Calculated properties

vdW-DF-C09 gives LuC₃O₆H₃ in #160 a computed band gap of 3.67 eV.
LAK predicts that ordered Sr₀.₅Ca₀.₅N₂ in #5 (+2% uniaxial strain along [010], other dimensions held) has a density of states within about 0.2 eV of the Fermi energy of 0.446 states/eV per atom.
HSE gives CaAuIn2 in Cmcm a ΔHf of -0.58 eV per atom.
BEEF-vdW gives Pd₂PtIn₃ in #164 a lowest q = 0 optical phonon frequency ν_opt (minus sign if imaginary) of 44.39 1/cm.
GGA-PBEsol predicts that CoIr₃Ni in #8 has an enthalpy of mixing ΔH_mix from the I4/m end members Ir₄Ni and Co₄Ni of 2.334 meV atom⁻¹, a Poisson's ratio from the Hill-averaged bulk and shear moduli of 0.269, a polycrystalline P-wave velocity of 5.462 km/s, a polycrystalline transverse sound velocity of 3.068 km/s and a ΘD (elastic) of 436.4 K.
HISS predicts that CaLa₂Ga₃ in #123 has a density of states within about 0.2 eV of the Fermi energy of 0.556 states/eV per atom.
HISS gives SnSi₄Ge₂C in #8 (-3% biaxial strain in the (001) plane) (remark: doubtful) a strain-induced change in total energy of 19.19 meV atom⁻¹.
r²SCAN gives Hg₂ZnSeTe₂ in #119 (remark: without LO-TO splitting) a highest-frequency Γ mode without LO–TO splitting of 178 1/cm.
mTASK gives Ti2Pt2SnSi in P-4m2 (remark: doubtful) an average electron effective mass of 1.20 m0.
evGW0@r²SCAN predicts that MgCdSSe in #156 (+2% biaxial strain in the (0001) plane) has a computed band gap of 2.64 eV.
GGA-PBEsol gives L12 Ni₃Co in #221 a density of states within about 0.4 eV of the Fermi energy of 1.372 states/eV per atom, an electron spin polarization in an energy window around EF of -72.74 % and a maximum site-projected spin moment of 1.707 μ_B. As measured, Ni3Co (Fm-3m) has an ordered moment of 1.9 μB (for Co, neutron diffraction).
GGA-PBEsol predicts that Mg2Pd3Sb in P-3m1 has a lowest q = 0 optical phonon frequency ν_opt (minus sign if imaginary) of 73.05 1/cm, a basal-plane resistivity due to electron-phonon scattering at 300 K of 18.63 micro-ohm cm, an e-ph resistivity at 300 K (I ∥ c) of 17.40 micro-ohm cm, a λ of 0.482 and an electron mean free path at 300 K of 7.324 nm.